With r2SCAN+rVV10, we obtain for antimony(0001) on calcium titanate (100) (orthorhombic perovskite type) an interfacial distance of 2.68 Å.

With r2SCAN+rVV10, we obtain for nickel(111) on molybdenum dioxide (010) (tugarinovite type) an interfacial distance of 1.40 Å.

Calculations on Ni(111) on CaWO4(001) (scheelite structure) with r2SCAN+rVV10 yield an interfacial distance of 1.70 Å.

With r2SCAN+rVV10, we obtain for CuZn(110) on Al2O3(0001) (corundum structure) an interfacial distance of 2.08 Å.

With r2SCAN+rVV10, we obtain for Al(001) on MgSiN2(100) (β-NaFeO2 structure) an interfacial distance of 2.06 Å.

With r2SCAN+rVV10, we obtain for yttrium(0001) on tin dioxide (100) (rutile type) (remark: the interface didn't stay intact) an interfacial distance of -0.80 Å.

Calculations on palladium(001) on potassium chloride (001) (rock salt type) with r2SCAN+rVV10 yield an interfacial distance of 2.64 Å.

With r2SCAN+rVV10, we obtain for copper(001) on titanium dioxide (101) (anatase structure) an interfacial distance of 1.76 Å.

Calculations on titanium aluminide (101) on lanthanum scandate (001) (orthorhombic perovskite type) with r2SCAN+rVV10 yield an interfacial distance of 1.07 Å.

Calculations on molybdenum(110) on lithium metasilicate (100) (lithium metasilicate type) with r2SCAN+rVV10 yield an interfacial distance of 2.40 Å.

Calculations on cobalt(0001) on gallium nitride (11−20) (wurtzite type) with r2SCAN+rVV10 yield an interfacial distance of 1.86 Å.

Calculations on gold(001) on yttrium oxide (110) (bixbyite type) with r2SCAN+rVV10 yield an interfacial distance of 2.33 Å.